Calculated properties

crystal, case, theory, remark, result
HfF4(100), "ligand transfer F* + BBr3 → Br* + BFBr2, which hands Br to a top Hf atom (originally bonded to 6 F), 1.52 nm² cell", HSE06-D3(BJ)//r2SCAN+rVV10, r2SCAN+rVV10 missed its lab check on barriers; a lower path may exist; a more strongly bound state lies off this path, "overall barrier height with desorption, max(Ej − Ei) for state j after state i 0.31 eV"
N migration (inward) at ScSi(010) (Sc termination), "axes c < a < b, the most weakly bound atom of an adsorbed layer of 10.3 N atoms/nm² (6 per cell), with the others left on the surface, from its most stable site up to 2.15 Å deep to that 2.15 to 4.3 Å deep", rev-vdW-DF2, not checked against measurements, "effective barrier for the overall process, ZPE not included 1.37 eV; ZPE correction to Ea -0.03 eV; prefactor of the rate constant at 300 °C 7.3e+12 s⁻¹"
inward diffusion of B at the Ru(10-11) surface, "1.5 B atoms/nm², from its most stable site on the surface to that up to 2.15 Å deep", RPBE on rescaled rev-vdW-DF2 geometries, not checked against measurements, "effective barrier for the overall process, ZPE not included 1.78 eV"
hydroxylated α-Al2O3(0001) with 15.3 bridging OH per nm², "reaction O-H* + Al(OMe)3 → O-Al(OMe)2* + MeOH (first ligand exchange), periodic cell with a 1.37 nm² cross section", rev-vdW-DF2//r2SCAN+rVV10, "r2SCAN+rVV10 missed its lab check on barriers; the path ends above the lowest product, and the step's own rise may be far lower", "overall kinetic barrier (largest E_later − E_earlier over all pairs of states, counting desorption) 1.12 eV"
inward migration of hydrogen at the Co/Si-terminated (110) surface of CoSi2, "H overlayer of areal density 9.9 nm⁻² (8 atoms per cell), most weakly held atom penetrating from its optimal site on the surface to its optimal site no more than 2.15 Å beneath it, remainder left adsorbed", BEEF-vdW on rescaled rev-vdW-DF2 geometries, "not checked against measurements; metastable, as a structure with another adatom moved lies lower; the saddle leads to a state with another adatom moved", "effective barrier for the overall process, ZPE not included 1.35 eV"
"a-HfO2 surface, OH coverage 6.7 nm⁻²", "reaction O-H* + Ta(NtBu)(NEt2)3 → O-Ta(NtBu)(NEt2)2* + HNEt2 (first ligand exchange), 1.19 nm² slab cell", HSE06-D3(BJ)//r2SCAN+rVV10, r2SCAN+rVV10 missed its lab check on barriers; a barrierless path may exist; one patch of a glass that a learned potential made; other bonds change too, overall kinetic barrier for reaction and desorption (largest cumulative climb between any state and a later one) 0.64 eV
α-cristobalite SiO2(101) with 4.9 single silanols per nm², "reaction O-Al(OMe)2* + H2O → O-Al(OH)(OMe)* + MeOH (co-reactant's ligand exchange; following O-H* + Al(OMe)3 → O-Al(OMe)2* + MeOH; the grafted Al is bonded to one O and one OH of the surface), 1.63 nm² cell", HSE06-D3(BJ)//r2SCAN+rVV10 with a CCSD(T) cluster correction, "r2SCAN+rVV10 missed its lab check on barriers; the path ends above the lowest product, and the step's own rise may be far lower", "overall kinetic barrier (largest E_later − E_earlier over all pairs of states, counting desorption) 2.03 eV"
"H-covered Si(001)-2×1, strained by −1.5% in its plane", "reaction H* + H* → H2(g) (recombinative desorption; both atoms leave one Si atom) with both atoms from the first of two neighbouring top atoms that aren't dimerised (SiH-H and SiH-H), 2.29 nm² slab cell", ωB97M-V//r2SCAN+rVV10 with a CCSD(T) cluster correction, r2SCAN+rVV10 missed its lab check on barriers; a higher saddle may lie on the way; includes a rearrangement after desorption, overall kinetic barrier for reaction and desorption (largest cumulative climb between any state and a later one) 2.12 eV